Relaxed structures from a DFT study of Ca on Ga's site next to In on Ga's site in GaN (P63mc)

They can include metastable forms, forms that only their symmetry keeps from distorting, and reference structures, such as a clean host or a free molecule. Many lattices were held, and may come from another functional. Learned potentials proposed many of the starting structures, and made any amorphous part.

A supercell with the defect (1 Ca, 76 Ga, 1 In and 78 N atoms, net moment 1 μB), relaxed in HSE06:
156
Lattice="11.1438 -2.7574 5.1846 -1.592 -8.2721 10.3692 6.3679 -5.5148 -10.3692" pbc="T T T"
N 7.962 -6.588 -8.468
Ga 6.358 -7.384 -7.775
N 9.536 -7.358 -5.826
N 12.68 -7.364 -5.835
N 6.364 -7.347 -5.826
N 4.755 -4.606 -5.787
Ga 6.38 -9.184 -5.193
Ga 4.774 -6.439 -5.168
Ga 11.101 -6.425 -5.182
Ga 7.952 -6.447 -5.148
N 6.393 -9.178 -3.255
N 9.562 -9.188 -3.233
N 12.734 -9.19 -3.231
N 15.913 -9.193 -3.224
N 4.781 -6.442 -3.219
N 7.961 -6.443 -3.205
N 11.128 -6.431 -3.232
N 3.184 -3.684 -3.225
N 6.357 -3.672 -3.211
Ga 7.967 -10.103 -2.597
Ga 11.144 -10.113 -2.59
Ga 14.318 -10.114 -2.584
Ga 4.787 -10.035 -2.602
Ga 6.372 -7.354 -2.572
Ga 9.548 -7.356 -2.58
Ga 12.705 -7.356 -2.58
Ga 15.869 -7.343 -2.551
Ga 4.777 -4.602 -2.585
Ga 7.957 -4.594 -2.602
N 6.593 -12.991 -0.687
N 4.778 -9.855 -0.714
N 3.233 -1.896 -0.653
N 7.972 -10.097 -0.65
N 11.154 -10.105 -0.638
N 14.329 -10.107 -0.639
N 12.732 -7.352 -0.634
N 3.156 -7.296 -0.635
N 6.399 -7.314 -0.628
N 9.563 -7.348 -0.631
N 4.792 -4.609 -0.635
N 7.969 -4.586 -0.645
N 11.156 -4.6 -0.64
Ca 4.692 -11.982 -0.173
Ga 8.042 -11.949 -0.035
Ga 11.181 -11.942 0.003
Ga 14.335 -11.942 -0.007
Ga 6.383 -9.154 0
Ga 9.56 -9.186 0.002
Ga 12.739 -9.187 0.006
Ga 3.187 -9.126 0.004
Ga 4.785 -6.44 -0.001
Ga 7.977 -6.417 0.001
Ga 11.147 -6.434 0.007
Ga 14.319 -6.433 0.014
Ga 3.204 -3.706 0.002
Ga 6.375 -3.679 -0.008
Ga 1.651 -0.98 -0.033
N 9.543 -14.701 1.949
N 8.1 -11.874 1.904
N 14.323 -11.931 1.934
N 9.547 -3.705 1.924
N 4.623 -11.875 2.047
N 11.183 -11.939 1.958
N 3.161 -9.155 1.957
N 6.372 -9.196 1.961
N 9.574 -9.165 1.955
N 12.739 -9.181 1.955
N 1.578 -6.426 1.961
N 4.782 -6.444 1.956
N 7.963 -6.438 1.957
N 11.149 -6.428 1.957
N 3.2 -3.711 1.953
N 6.371 -3.678 1.951
In 6.366 -12.861 2.577
Ga 9.596 -12.858 2.591
Ga 12.757 -12.859 2.591
Ga 4.747 -10.079 2.611
Ga 7.986 -10.081 2.589
Ga 11.152 -10.101 2.592
Ga 14.325 -10.1 2.601
Ga 6.371 -7.363 2.592
Ga 3.176 -7.335 2.595
Ga 9.56 -7.342 2.594
Ga 12.737 -7.348 2.598
Ga 1.592 -4.594 2.59
Ga 4.786 -4.613 2.59
Ga 7.952 -4.608 2.581
Ga 11.149 -4.595 2.579
Ga 3.197 -1.878 2.587
Ga 6.35 -1.839 2.575
N 13.955 -15.832 4.414
N 1.598 -10.112 4.547
N 11.14 -10.103 4.549
N 6.363 -7.365 4.548
N 9.551 -7.353 4.55
N 3.184 -7.347 4.545
N 1.596 -4.59 4.538
N 4.771 -4.602 4.544
N 7.923 -4.633 4.54
N 11.137 -4.591 4.534
N 9.556 -12.862 4.552
N 12.745 -12.863 4.552
N 4.773 -10.094 4.575
N 7.962 -10.109 4.551
N 12.73 -7.338 4.55
N 6.376 -12.868 4.7
Ga 12.604 -14.667 5.221
Ga 4.756 -11.938 5.203
Ga 7.974 -11.934 5.224
Ga 11.144 -11.932 5.19
Ga 3.182 -9.183 5.191
Ga 6.367 -9.199 5.196
Ga 9.549 -9.191 5.19
Ga 12.719 -9.168 5.193
Ga 7.948 -6.468 5.191
Ga 1.601 -6.425 5.179
Ga 4.776 -6.439 5.182
Ga 11.143 -6.437 5.188
Ga 9.518 -3.795 5.217
Ga 3.184 -3.68 5.185
Ga 6.348 -3.686 5.188
N 12.687 -14.699 7.147
N 11.141 -11.941 7.143
N 3.185 -9.187 7.14
N 9.548 -9.195 7.145
N 11.127 -6.456 7.14
N 1.617 -6.421 7.121
N 4.788 -6.43 7.13
N 7.964 -6.436 7.142
N 7.971 -11.938 7.173
N 6.374 -9.193 7.152
Ga 9.557 -12.868 7.782
Ga 12.736 -12.854 7.782
Ga 1.605 -10.122 7.775
Ga 4.773 -10.109 7.778
Ga 7.965 -10.104 7.799
Ga 11.139 -10.105 7.788
Ga 0.071 -7.384 7.781
Ga 3.202 -7.351 7.773
Ga 6.37 -7.352 7.774
Ga 9.547 -7.366 7.788
N 4.785 -10.114 9.73
N 11.144 -10.106 9.748
N 3.264 -7.358 9.716
N 9.562 -7.357 9.747
N 6.392 -7.347 9.72
N 7.974 -10.1 9.76
Ga 7.968 -11.959 10.34
Ga 6.361 -9.179 10.344
Ga 11.151 -11.953 10.366
Ga 3.193 -9.19 10.357
Ga 9.566 -9.185 10.406
N 11.152 -11.968 12.309
N 6.341 -9.177 12.298
N 9.555 -9.194 12.408
Ga 7.911 -10.138 12.834
